{"compound": "one Pb atom on free-standing monolayer 1H-MoSe2 with a vacancy of one Mo and three of its Se neighbours (cut from the upper face)", "method": "rev-vdW-DF2 on r²SCAN+rVV10 geometries", "remark": "not checked against measurements; assumes that the spin changes freely; leaving the opening costs more", "penetration barrier from above, relative to the landing site [eV]": 0.97, "Ea for penetration of the sheet from below, from the landing site [eV]": 0.96}
{"compound": "regular Ge-Ge bond site near the interface in model 2 of the GeO2/Ge(001) stack", "system": "0.0 Å into the Ge from interface 1, total charge 0, reaction: Ge-Ge + H2 → Ge-H + H-Ge", "method": "RPBE + transition-state theory with a kT/h prefactor", "remark": "one path at one site in one model; not checked against measurements", "log10 of the zero-point-energy-corrected forward reaction frequency in Hz (s⁻¹) at 125 °C": -11.5, "log10 of the zero-point-energy-corrected forward reaction frequency in Hz (s⁻¹) at 400 °C": -1.3, "log10(k_reverse [s⁻¹]) at 125 °C, incl. ZPE": -4.3, "log10(k_reverse [s⁻¹]) at 400 °C, incl. ZPE": 3.0}
{"compound": "the aqueous equilibrium [Ba(H2O)9]²⁺ + NO3⁻ ⇌ [Ba(NO3)(H2O)8]⁺ + H2O", "system": "ligand, in any protonation state: nitrate", "method": "r²SCAN-D4/SMD//B3LYP-D4 with no outer waters", "remark": "the same calculation in ωB97M-V/SMD missed its lab check; the method's mean absolute error on like measurements is 10.1 log units", "log₁₀ K_bind (25 °C)": 1.4}
{"compound": "gaseous MoOCl3", "system": "name: trichlorooxomolybdenum", "method": "binary-encounter-Bethe (BEB) theory on G0W0 levels//ωB97X-D3(BJ)", "remark": "not checked against measurements", "maximum of the total ionization cross section σ_ion(E) for electron collisions [Å²]": 15.7, "energy of the electron-impact ionisation cross-section maximum [eV]": 74}
{"compound": "glassy HfF4", "system": "reaction Hf* + 4 F* + 3 Ga(NMe2)3(g) → Hf vacancy + HfF(NMe2)3(g) + 3 GaF(NMe2)2(g) at a top Hf atom (originally bonded to 6 F), in-plane supercell area: 1.39 nm2", "method": "HSE06-D3(BJ)//r²SCAN+rVV10", "remark": "r2SCAN+rVV10 missed its lab check on which materials etch; one site of one small amorphous model", "overall reaction energy per atom removed [eV]": 3.95}
{"compound": "amorphous InZnO_x (In/Zn = 1/1)", "system": "O atom (bonded to 1 In and 3 Zn; 2.72 Å from the defect) at an O vacancy holding one H (charge +1; as H on metal; the missing O was bonded to 3 In; nearest metals In at 1.9 Å, In at 2.3 Å, In at 2.6 Å, Zn at 3.3 Å and Zn at 3.3 Å)", "method": "DFT-r2SCAN", "remark": "such values missed their lab check; a learned potential made the glass; includes a lasting rearrangement of the glass", "C_Q(¹⁷O) [MHz]": 1.18, "electric field gradient asymmetry parameter": 0.66}
{"compound": "Ge-I", "system": "interstitial iron atom (Fe_i), at the measured lattice, charge +1, spin 3/2, about C3v symmetry, nucleus: Ge with 4 Ge at 2.44 to 2.49 Å and 1 Fe at 2.92 Å, 2.92 Å from the atom with the most spin, mean of 3 alike", "method": "DFT-HSE06", "remark": "the isotropic part lacks core polarization", "isotropic component of the germanium-73 hyperfine tensor [MHz]": -3.18, "⁷³Ge axial hyperfine parameter b (defined by A∥ = a + 2b) [MHz]": 0.18}
{"compound": "hydroxylated anatase TiO2(001), with 4.7 terminal OH per nm²", "system": "reaction O-H* + O-Ti(C5Me5)(OMe)2* → (O)2Ti(C5Me5)(OMe)* + MeOH (later ligand exchange; following O-H* + Ti(C5Me5)(OMe)3 → O-Ti(C5Me5)(OMe)2* + MeOH; the grafted Ti is bonded to one O of the surface), 1.28 nm² cell", "method": "HSE06-D3(BJ)//r²SCAN+rVV10", "remark": "not checked against measurements", "overall reaction energy, products separated [eV]": 0.48, "ΔEr at the best site identified, products at infinite separation [eV]": 0.33, "reaction energy with products still adsorbed [eV]": 0.13, "desorption energy of the gas-phase product [eV]": 0.35}
{"compound": "SnO2 glass", "system": "reaction Sn-O + H2 → Sn-H + H-O of one molecule with one Sn-O bond, single site chosen for a low-energy TS and product: bond length 1.93 Å, Sn under attack bound to 5 O, departing O bound to 2 Sn with a bond angle of 128°", "method": "PBE0-D3(BJ) on r²SCAN+rVV10 geometries", "remark": "not checked against measurements; a learned potential made the glass; the search is unsure in glasses with a metal", "relative energy ΔE of the reactant complex (free gas + empty glass = 0) [eV]": 0.28}
{"compound": "gallium interfacial diffusion at the coincidence-lattice interface of Rh(111) against Al-terminated Al2O3(0001) in its α phase", "system": "3:1 surface unit cells, twist angle 30°, in-plane strain in Al2O3 of -2.2% and -2.2%", "method": "DFT-r2SCAN", "remark": "this method missed its lab check; an idealized interface; the cell's two interfaces act on each other across the thin layer", "Em(Ga_Rh–V_Rh) along [-101] [eV]": 1.52, "Em(Ga_Rh–V_Rh) along [1-21] [eV]": 1.52}
{"compound": "C-type O3Y2", "system": "substitutional bismuth on the yttrium site (Bi_Y), global-minimum configuration found for each charge state", "method": "DFT-HSE06", "remark": "not checked against measurements", "(+2/0) charge transition level above the VBM at -1.5% hydrostatic volume change [eV]": 1.874, "(+2/0) charge transition level above the VBM at +1.5% hydrostatic volume change [eV]": 1.769, "ε(+2/0) − E_VBM at -2% (001) biaxial strain, lowest-energy orientation [eV]": 1.859, "ε(+2/0) − E_VBM at +2% (001) biaxial strain, lowest-energy orientation [eV]": 1.694, "ε(+2/0) − E_VBM for the lowest-energy orientation under [110] uniaxial stress at -1% strain [eV]": 1.832, "ε(+2/0) − E_VBM for the lowest-energy orientation under [110] uniaxial stress at +1% strain [eV]": 1.801}
{"compound": "Si–H oxidation in SiH(SiH3)2–H (Si cluster model) by H2O2(aq)", "system": "microsolvated with 1 extra H2O, 1 mol·L⁻¹ etchant, oxidation in several steps", "method": "ωB97M-V/SMD//B3LYP-D4", "remark": "this method missed its lab check", "electronic complexation energy (reactant complex minus separated reactants) [kJ/mol]": -15.1, "electronic energy of the first transition state (Si-O bond formation) relative to the separated reactants [kJ/mol]": 90.2, "Eel(adduct intermediate) − Eel(separated reactants) [kJ/mol]": 85.4, "electronic energy of the second transition state relative to the separated reactants, H-O forms, Si-H breaks and O-O breaks [kJ/mol]": 112.2, "electronic energy of the post-reaction complex with respect to the separated reactants [kJ/mol]": -439.0}
{"compound": "pristine GaAs(110)", "system": "etch step CH3Cl(g) → CH3 (on 1 As) + Cl (on 1 Ga) (CH3Cl breaking its C-Cl bond), lateral cell size: 1.35 nm²", "method": "r²SCAN+rVV10", "Δμz per cell (TS − initial surface, z pointing out of the surface) [e Å]": 0.06, "change in outward dipole moment per cell from the initial surface to the adsorbed products [e Å]": -0.11}
{"compound": "the aqueous cleavage of the Sn-O bond of Sn(OH)3-OIn(OH)2(H2O) (a cluster model of an oxide of In, Ga, Zn or Sn, such as IGZO or ITO) by H3PO4", "system": "3 further explicit waters, etchant at 1 mol/L, an alternative to the lowest path found, a path on which the metal first binds the new group", "method": "ωB97M-V/C-PCM//B3LYP-D4", "remark": "this method missed its lab check; the metal has fewer neighbors than in many solids, so may react far more easily than its film; the metal may hold too few waters; ωB97M-V's barriers on metals are below measured ones; forms with a further bridge, which can be much lower, were left out", "Gibbs free energy barrier at 25 °C (largest rise from the reactants or any preceding minimum) [kJ/mol]": 73.4}
{"compound": "β-Si3N4(10-10) with 4.5 NH2 and 4.5 NH per nm²", "system": "recoil ejection of N from the surface, kick along the outward normal to the N atom, which has 3 N-Si bonds to the surface and lies 2.70 Å below the highest atom, 1.32 nm² cell at 0 K, one trajectory after a recoil of 17.59 eV", "method": "r²SCAN molecular dynamics", "potential energy gained by the system at time 3.53 fs [eV]": 1.99, "potential energy gained by the system at time 7.42 fs [eV]": 5.86, "potential energy gained by the system at time 11.32 fs [eV]": 9.64, "potential energy gained by the system at time 17.73 fs [eV]": 11.46, "potential energy gained by the system at time 26.86 fs [eV]": 12.03, "potential energy gained by the system at time 37.25 fs [eV]": 12.85}
{"compound": "solute Ti atom at the [1-10] symmetric tilt CSL boundary Σ19(331) in FCC Al", "system": "areal solute density 1/0.87 nm⁻²", "method": "DFT-r2SCAN", "remark": "only its sign was checked against measurements; may depend on the cell's size", "Rice-Wang strengthening energy per solute atom (positive = strengthening, negative = embrittling), solute in its most stable site on either fracture surface [eV]": -0.06, "solute-induced change in work of separation, with the solute at its most stable site on either fracture surface [J/m²]": -0.01}
{"compound": "c-In2O3", "system": "gallium–carbon complex (Ga_In–C_O), charge +3, spin 1/2, on the In site with 6 O at a mean 2.19 Å, about C1 symmetry, nucleus: O with 4 In at 2.13 to 2.34 Å, 2.13 Å from the atom with the most spin", "method": "DFT-HSE06", "remark": "probably depends on the cell's size", "¹⁷O HFC principal value Aii (lowest in magnitude) [MHz]": -73.2, "principal component of A(¹⁷O) with the second-largest magnitude [MHz]": -74.0, "¹⁷O principal hyperfine coupling constant (largest in magnitude) [MHz]": -84.5, "core correction A1c to the ¹⁷O Fermi-contact hyperfine coupling [MHz]": 0.80}
{"compound": "m-HfO2", "system": "sulfur–lanthanum complex (S_O–La_Hf), charge 0, spin 1/2, on the O site with 3 Hf at a mean 2.08 Å, about C1 symmetry, nucleus: Hf with 6 O at 2.05 to 2.20 Å and 1 S at 2.49 Å, 2.49 Å from the atom with the most spin", "method": "PBEsol on HSE06 geometries", "remark": "this charge is never the stable one", "local spin population from Voronoi analysis [electrons]": 0.005}
{"compound": "wurtzite AlN", "system": "vacancy–zirconium complex (V_N–Zr_Al), charge 0, spin 1, about Cs symmetry, nucleus: Al with 3 N at 1.89 to 1.92 Å, 2.84 Å from the atom with the most spin", "method": "DD-PBE0 on HSE06 geometries", "remark": "the isotropic part lacks core polarization", "²⁷Al isotropic hyperfine coupling constant [MHz]": 64.4, "b(²⁷Al) = (A∥ − A_iso)/2 [MHz]": 7.05}
{"compound": "clean (110) surface of molybdenum", "system": "one impact of a neutral 25 eV Xe atom, 0° off normal, aimed 0.1 Å from the uppermost Mo, initial line of flight 0.10 Å from top Mo and 1.47 Å from Mo at depth 2.1 Å, T_sub = 0 K, depth w.r.t. the uppermost host atom (+ below, − above)", "method": "r²SCAN molecular dynamics", "remark": "the total energy wasn't well conserved; one trajectory, not a mean", "potential energy gained by the system at time 450.8 fs [eV]": 7.94, "potential energy gained by the system at time 534.8 fs [eV]": 5.64}
{"compound": "pseudomorphic Si0.5Ge0.5 on Si(001)", "system": "Ge atom (bonded to 3 Si at 2.40 to 2.66 Å and 1 Ge at 2.45 Å; 2.1 Å from the defect's centre; 6.6 Å into the Si0.5Ge0.5 from the interface) at a Ge vacancy (charge -2; 7.8 Å into the Si0.5Ge0.5 from the interface) in a stack", "method": "PBEsol ΔSCF on HSE06 geometries", "remark": "atoms' shifts narrowly missed their lab check; one small model of the interface", "Ge 2p core-level shift (CLS) from the mean binding energy inside the Si0.5Ge0.5 in the absence of the defect [eV]": -0.76, "initial-state contribution to the Ge 2p core-level shift relative to the mean line position inside defect-free Si0.5Ge0.5 [eV]": -0.67, "screening contribution to the Ge 2p core-level shift, referenced to the average inside the Si0.5Ge0.5 without the defect [eV]": -0.09}
{"compound": "shorted metal-ferroelectric-metal structure of Pca2_1 Hf0.5Zr0.5O2(001) with Mo(110) as top and bottom electrodes", "system": "8 cation planes thick, ordered alloy, bcc Mo strained to fit the film, abrupt single-domain model, polarization counted from cubic fluorite, with Sr in place of all the outermost cations and 1 O removed for each outermost cation at its top interface", "method": "PBEsol on r²SCAN+rVV10 geometries", "remark": "not checked against measurements", "Δ[(φn,top + φn,bottom)/2] between polarization states (up − down) [eV]": 0.37, "energy of the up-polarized state relative to the down-polarized state [J/m²]": -0.23}
{"compound": "nitrogen substituting for oxygen in amorphous gallium zinc oxide with Ga:Zn = 1:2", "system": "q = -1, nitride configuration, d(N–Ga) = 1.85 Å, d(N–Zn) = 1.87, 1.94, 1.95 Å", "method": "DFT-r2SCAN", "remark": "a learned potential made the glass", "ω_max of the defect (harmonic, host fixed) [cm-1]": 711, "AIM charge q(N) of that atom [e]": -1.57}
{"compound": "dissociative ionization of isolated PCl2(hexamethyldisilazide) by electron impact, forming PCl2 plus a rearranged hexamethyldisilazide cation and 2 electrons", "system": "hmds: bis(trimethylsilyl)amido", "method": "PBE0-D3(BJ)//ωB97X-D3(BJ)", "remark": "not checked against measurements", "thermochemical reaction threshold ΔE(0 K) [eV]": 9.17}